Simulation summary

| Crystal | Space group | Case | Functional | Result |
|---|---|---|---|---|
| Mg2CdZnS4 | P3m1 | +2.4% biaxial strain in the (0001) plane | DSH | computed minimum direct energy gap 3.715 eV |
| C₂₈H₃₀O₂S₂ | #2 | under an applied pressure of 2 GPa | HSE06+D3(BJ) | computed minimum direct energy gap 1.409 eV |
| NaSr₂Pb₂B₃N₆ | #69 | - | HSE12 | computed minimum direct energy gap 1.956 eV; harmonic average of the effective mass of holes over crystal directions 0.499 m_0 |
| Ba₂Sr₄N₃H₃ | #12 | +1% biaxial strain parallel to (010) | HSE03 | computed minimum direct energy gap 2.413 eV; total energy per atom referenced to zero strain 0.991 meV per atom; average in-plane stress (σ_xx + σ_yy)/2 (tensile > 0) 0.758 GPa |
| Bi₂S₃O₁₀ | #15 | keeping the Bi₂Se₃O₁₀ lattice | HSE06 | computed minimum direct energy gap 4.928 eV |
| ScAgSe2 | P-3m1 | - | mBJ | computed minimum direct energy gap 1.759 eV |
| Ti2FePdSb2 | I-42d | - | DD-RSH-CAM | computed minimum direct energy gap 1.129 eV |
| YCu₂BiO₂Se₂ | #35 | - | HSE06 | computed minimum direct energy gap 2.072 eV |
| BaPb₂Te₃ | #164 | -1% biaxial strain parallel to (0001) | HSE06 | computed minimum direct energy gap 1.816 eV; median of the optical transition energies 3.570 eV |
| SrYAuS3 | P21/m | - | GW (G₀W₀@r2SCAN) | computed minimum direct energy gap 1.036 eV |
| C₁₄H₁₄Cl₂N₂O₄Pt | #15 | under an applied pressure of 3 GPa | LDA | computed minimum direct energy gap 1.989 eV |
| Pb₃Hg₅S₈ | #156 | - | GAM | computed minimum direct energy gap 0.469 eV |